DFT results

Calculations on a neutral Y-site vacancy in Y2Sc4InN7 (C2/m, #12) (42-atom supercell, elemental reference states) with GGA-PBEsol yield a defect formation energy of 8.87 eV. With OFR2, we obtain for a neutral C-site vacancy (next to 6 Zr) in HfZrCTe (P-3m1, #164) (32-atom supercell, elemental reference states) (remark: doubtful: it includes the strain energy of another functional's geometry) a defect formation energy of 3.18 eV. Calculations on a neutral In-site vacancy in ordered In0.4Ga0.6Sb (I-4m2, #119) (30-atom supercell, elemental reference states) with DFT-LDA (remark: doubtful: it includes the strain energy of another functional's geometry) yield a defect formation energy of 2.39 eV. Calculations on a neutral As-site vacancy (site 1 of 2) in Ga6P3As2Sb (Cm, #8) (36-atom supercell, elemental reference states) with r²SCAN+D4 (remark: doubtful: it includes the strain energy of another functional's geometry) yield a defect formation energy of 3.08 eV. Calculations on a neutral W-on-Cu antisite defect (site 1 of 2) in WPd5Cu4 (P4/mmm, #123) (40-atom supercell, elemental reference states) with r²SCAN+SOC (remark: doubtful: it includes the strain energy of another functional's geometry) yield a defect formation energy of 0.91 eV. Calculations on a neutral vanadium-on-Co antisite defect in VCo2Ga3 (P4/mmm, #123) (24-atom supercell, elemental reference states) with GGA-PBEsol yield a defect formation energy of 1.12 eV. Calculations on a neutral Sb-site vacancy (site 2 of 2) in Al3PAsSb (C222, #21) (72-atom supercell, elemental reference states) with SevenNet-l3i5 (machine-learned potential) yield a defect formation energy of 2.21 eV. With WC, we obtain for a neutral O-site vacancy (site 3 of 7) in LiBi4Nb3O14 (C2/c, #15) (44-atom supercell, elemental reference states) (remark: doubtful: it includes the strain energy of another functional's geometry) a defect formation energy of 4.44 eV. Calculations on a neutral C interstitial in Ti2Ta5 (I4/mmm, #139) (tantalum-rich, 35 atoms/cell) with r²SCAN (remark: doubtful: the cell's symmetry or starting geometry may have kept it from a lower structure) yield a defect formation energy of -0.61 eV. With GGA-PBEsol, we obtain for a neutral Pb-site vacancy (next to 4 S and 2 Se) in PbSnSSe (P2/m, #10) (32-atom supercell, elemental reference states) (remark: doubtful) a defect formation energy of 1.35 eV. Calculations on a neutral N-site vacancy in Sc5CN4 (I4/m, #87) (30-atom supercell, elemental reference states) with GGA-PBEsol yield a defect formation energy of 1.97 eV. Calculations on a neutral Ti-on-Ta antisite defect (site 1 of 2) in Ti4Ta3NbC8 (P-1, #2) (32-atom supercell, elemental reference states) with r²SCAN yield a defect formation energy of -0.60 eV. Calculations on a neutral Sn-on-Zn antisite defect in Ca2ZnSn (P4/mmm, #123) (32-atom supercell, elemental reference states) with GGA-PBEsol yield a defect formation energy of -0.61 eV. With SOGGA, we obtain for neutral interstitial Au in Ti4AuSiN2 (P-6m2, #187) (32-atom supercell, elemental reference states) (remark: doubtful: it includes the strain energy of another functional's geometry) a defect formation energy of 1.40 eV. Calculations on a neutral Ni-on-Ga antisite defect (4-fold site) in SrPtNiGa2 (P4/nmm, #129) (30-atom supercell, elemental reference states) with GGA-PBEsol yield a defect formation energy of 1.35 eV. Calculations on a neutral La vacancy (next to 3 Rh) in La8Rh3Co (R-3m) (24-atom cell, from the pure elements) with SCAN+rVV10 (remark: doubtful: it includes the strain energy of another functional's geometry) yield a defect formation energy of 2.52 eV. With MACE-MPA-0 (machine-learned potential), we obtain for a neutral Sc-site vacancy in YSc2Hf3N6 (C2/m, #12) (36-atom supercell, elemental reference states) a defect formation energy of 3.01 eV. With OFR2, we obtain for a neutral Sc vacancy in ScRu2P2 (I4/mmm) (25-atom cell, from the pure elements) (remark: doubtful: it includes the strain energy of another functional's geometry) a defect formation energy of 2.92 eV. Calculations on a neutral Y-on-Zr antisite defect in YZrMo4 (F-43m, #216) (24-atom supercell, elemental reference states) with SevenNet-l3i5 (machine-learned potential) yield a defect formation energy of 0.45 eV. With r²SCAN+SOC, we obtain for a neutral Ag interstitial in ZrPdSi (Pnma) (24-atom cell, from the pure elements) (remark: doubtful: it includes the strain energy of another functional's geometry) a defect formation energy of 6.15 eV. With OFR2, we obtain for a neutral Mg vacancy (site 3 of 3) in CaMg5Sc4 (P4/mmm) (40-atom cell, from the pure elements) (remark: doubtful: it includes the strain energy of another functional's geometry) a defect formation energy of 1.94 eV. With SevenNet-0 (machine-learned potential), we obtain for a neutral Hf-on-Zn antisite (site 3 of 3) in Hf6CuZn5 (C2/m) (24-atom cell, from the pure elements) a defect formation energy of 0.63 eV. Calculations on a neutral Se-site vacancy (site 2 of 4) in Ge6SSe4Te (P1, #1) (24-atom supercell, elemental reference states) with GGA-PBEsol yield a defect formation energy of 2.10 eV. Calculations on a neutral Mn vacancy (site 1 of 2) in Mn2O3 (Ia-3) (40-atom cell, O-rich) with r²SCAN yield a defect formation energy of -1.49 eV. Calculations on a neutral Sn vacancy in a sheet of PdSnSe4 (36-atom cell, from the pure elements) with PET-OMat-S+D3(BJ) (machine-learned potential) yield a defect formation energy of 3.82 eV. Calculations on a neutral Ge-site vacancy in Sc4GeC2Bi (P-6m2, #187) (32-atom supercell, elemental reference states) with SOGGA (remark: doubtful: it includes the strain energy of another functional's geometry) yield a defect formation energy of 1.66 eV. With HSE, we obtain for a neutral Cu interstitial in Ba4Bi2O (P2_1/m, #11) (28-atom supercell, elemental reference states) (remark: doubtful: it includes the strain energy of another functional's geometry) a defect formation energy of 1.25 eV. With HSE, we obtain for a neutral H interstitial in Nb2WMoSi8 (Cmm2, #35) (36-atom supercell, elemental reference states) (remark: doubtful: it includes the strain energy of another functional's geometry) a defect formation energy of 0.42 eV. Calculations on a neutral H interstitial in Ba2PdAg3Sb4 (P-4m2, #115) (30-atom supercell, elemental reference states) with r²SCAN yield a defect formation energy of 0.31 eV. With SevenNet-0 (machine-learned potential), we obtain for a neutral Zn-on-La antisite defect (14-fold site) in ordered Mg0.75Zn0.25La (P4/mmm, #123) (32-atom supercell, elemental reference states) a defect formation energy of 0.64 eV. Calculations on a neutral Nb-site vacancy in Hf3TiNbN5 (R3m, #160) (40-atom supercell, elemental reference states) with PET-MAD-S 1.6 (machine-learned potential) yield a defect formation energy of 0.55 eV. With GGA-PBEsol, we obtain for a neutral O-site vacancy (site 2 of 2) in Rh2MoO6 (P4_2/mnm, #136) (36-atom supercell, elemental reference states) a defect formation energy of 3.17 eV.